{"formula": "the gas-phase dissociative electron attachment e⁻ + MoOClI → MoClI⁻ + O", "xc": "ωB97M-V//ωB97X-D3(BJ)", "remark": "not checked against measurements", "thermochemical threshold energy at 0 K [eV]": 3.84}